Simulation summary

Formula	Symmetry	System	Functional	Remark	Result
hydroxyl-terminated m-HfO₂ (1̄11), 2.3 terminal plus 2.3 bridging OH per nm², at a HF coverage of 1.5 per nm²	-	cell area 1.31 nm²	r2SCAN+rVV10	-	average Bader charge on added H atoms coordinated to 1 O 0.63 e; d(H-O), mean for added H bonded to 1 O 0.999 Å
clean W(110) surface	-	B atom (in BH2; bonded to 2 H, and to 4 W of the surface) of reacted B2H6 (split into BH3 (on W), BH2 (on W) and H (on W)), areal coverage of 0.88 per square nanometer	RPBE ΔSCF on r2SCAN+rVV10 geometries	its lab check passed, but had no case like this; other products may be lower	B 1s XPS peak position on a Fermi-referenced binding-energy scale calibrated with one measured line 188.62 eV
aniline adsorbed on Si(100)-(2×1), with one NH2 and one H on each dimer, and every NH2 on the same side of the row	-	coverage 0.85 per nm², intact	r2SCAN+rVV10	-	slab deformation energy 0.09 eV; adsorbate preparation energy 0.01 eV; interaction energy between the deformed adsorbate and the deformed surface -0.75 eV; ΔEc,nl on adsorption (nonlocal dispersion term) -0.28 eV
amorphous InGaZnO₄ with a low mass density of 5.24 g cm⁻³	-	O atom (bonded to 1 In, 1 Ga and 1 Zn; 3.90 Å from the defect) at an O vacancy holding one H (charge +1; as H on metal; the missing O was bonded to 2 In and 2 Zn; nearest metals Zn at 1.7 Å, In at 2.3 Å, Zn at 2.4 Å, In at 2.8 Å and Zn at 4.3 Å)	LAK on r2SCAN geometries	such values missed their lab check; a learned potential made the glass; includes a lasting rearrangement of the glass; the sign means little, as η is near 1	¹⁷O C_Q 4.91 MHz
gas-phase reaction Ti(OMe)3(OEt) → Ti(OH)(OMe)3 + C2H4	-	-	PBE0-D3(BJ)	-	magnitude of the imaginary vibrational frequency at the first-order saddle point 1938 cm⁻¹; breaking C-H bond length in the transition state 1.363 Å; breaking O-C bond length in the transition state 1.932 Å; interatomic distance between oxygen and hydrogen in the transition state, for the bond that forms 1.296 Å
an isolated pair of neutral Ar and Fe atoms	-	lowest electronic state found, relative to the separate atoms	scalar-relativistic PBE0	not checked against measurements	V(r = 1.1 Å) 45.55 eV; V(r = 1.2 Å) 30.56 eV; V(r = 1.3 Å) 20.53 eV; V(r = 1.4 Å) 13.85 eV; V(r = 1.5 Å) 9.447 eV; V(r = 1.6 Å) 6.549 eV
the aqueous reaction Si(NH2)(NHSiH3)3 + H2O → NH3 + Si(OH)(NHSiH3)3	-	undissociated molecules at 1 mol/L in pure water, no explicit solvent	PBE0-D3(BJ)/SMD//B3LYP-D4	checked against only a few measurements	free-energy change ΔG from reactants to products at 25 °C -47.7 kJ/mol
amorphous Ga₂O₃ (a-Ga₂O₃)	-	quenched structure 4, no defects	LAK ΔSCF on r2SCAN geometries	such values missed their lab check; a learned potential made the glass	shift in the mean binding-energy separation (O 1s minus Ga 2p) with respect to crystalline β-Ga₂O₃ -0.14 eV
MoSe₂ (bottom)/MoSSe (top) bilayer with stacking sequence AbA BcB and Se-Mo-S planes in ascending order	-	anion positions in capital letters, lowest plane first, strained to remove the lattice mismatch	rev-vdW-DF2 with spin-orbit coupling	not checked against measurements	valence-band maximum (VBM) at Γ vs. vacuum above the slab -6.054 eV; contribution of layer 1 from the bottom to the valence band maximum 23 %; contribution of layer 2 from the bottom to the valence band maximum 77 %; conduction band edge Ec at 0.55 of the Γ–K distance from the zone center, relative to the vacuum level on the upper side -4.906 eV; fraction of the CBM state localized on layer 1 from the bottom 71 %; fraction of the CBM state localized on layer 2 from the bottom 29 %
amorphous Si₂₈B₂₄N₅₄C₈H₁₀ cell representing SiBCN with 8 at.% H	-	reaction B-C + H2O → B-OH + H-C of one molecule with one B-C bond, for a single B–C bond of 1.55 Å chosen as representative, the attacked B having 2 N and 1 C nearest neighbours and the leaving C having 2 B and 2 Si, at 99°, 111° and 118° to the bond	transition-state theory on r2SCAN+rVV10	not checked against measurements; the glass is a bond-switching model; no tunnelling or back reaction	log10 of the attempt frequency in s⁻¹ at 25 °C, including the zero-point energy factor 13.8; log10 of the attempt frequency in s⁻¹ at 400 °C, including the zero-point energy factor 12.7; log10 of the attempt frequency in s⁻¹ at 900 °C, including the zero-point energy factor 12.3
CuAu-ordered GaAlAs₂	-	Mn_Ga, ordered phase of the alloy	DD-RSH-CAM	-	minimum Mn–As interatomic distance in charge state 0 2.54 Å; Mn dopant offset from the lattice site at q = 0 0.01 Å; minimum Mn–As interatomic distance in charge state -1 2.55 Å; Mn dopant offset from the lattice site at q = -1 0.01 Å
thermal ALD of Ru on Ru(0001) from [RuCl2(CO)3]2, then CH3OH	-	doses: 10 Pa for 2 s then 100 Pa for 10 s, with 5 s purges	a mean-field microkinetic model on RPBE//rev-vdW-DF2 (worse than guessing on published processes)	this model missed its lab check; the model has no sink for the precursor's carbon, so any that stays limits growth; no growth of Ru; that may be false, as this functional puts deposition too far uphill	net Ru atom uptake per ALD cycle at 100 °C 0.00 atoms/nm²; net Ru atom uptake per ALD cycle at 200 °C 0.00 atoms/nm²; net Ru atom uptake per ALD cycle at 300 °C 0.040 atoms/nm²
alpha-Al₂O₃	R3̄c, #167	Gaᵢ diffusion, path: the lowest for long-range travel, charge +1	DFT (r2SCAN)	a rival form or path lies close; not checked against measurements	migration volume (positive if pressure raises the barrier) -0.1 Å^3; dE_m/dε for in-plane biaxial strain, (001) plane (ε > 0 in tension) -3 meV/%; smallest signed change in migration barrier per unit tensile strain over all orientations, uniaxial stress along [100] -60 meV/%; maximum strain derivative of the migration barrier over orientations, uniaxial stress along [100] (tensile strain positive) 41 meV/%
polar orthorhombic Hf₀.₅Zr₀.₅O₂(001) thin film (space group Pca2_1) with silicon-terminated CoSi₂(001) top and bottom electrodes shorted together	-	4-cation-layer single-domain film, chemically ordered alloy, fluorite-type CoSi₂ electrodes strained to match it, atomically abrupt interfaces, cubic fluorite as the polarization reference	r2SCAN+rVV10	not checked against measurements	lower principal misfit strain in the electrode fitted to the film (+ tensile, − compressive) -5.1 %; major principal strain imposed on the electrode to fit the film (positive in tension) -1.2 %
oxidation of the Ge–Si bond in the SiGe cluster model Ge(SiH₃)(OH)₂-SiH₃ by H₂O₂ in aqueous solution	-	1 further explicit water, etchant at 1 mol/L, multistep oxidation	LC-ωPBE-D3(BJ)/SMD//B3LYP-D4	this method missed its lab check; the change with temperature is unreliable; ωB97M-V's barriers for Ge and SiGe are far above those from measured etch rates	log10 of the pseudo-first-order Eyring rate constant per bond in s⁻¹ at 80 °C and 1 mol/L etchant -6.4
amorphous SiO2 with one OH group to six Si (modelled as Si36O75H6)	-	reaction Si-OH + NH3 → Si-NH2 + H2O of one molecule with one Si-OH bond, at one 1.61 Å bond picked as typical, with the attacked Si bonded to 4 O, and the leaving O to 1 H and 1 Si at an angle of 119° to the bond, at the transition state	r2SCAN+rVV10	the glass is a bond-switching model	partial charge of the attacked silicon from Bader analysis 3.25 e; Bader charge q(O) of the leaving atom -1.42 e; net Bader charge on the reacting molecule's N -1.54 e; atoms-in-molecules (AIM) net charge of the transferred hydrogen 0.68 e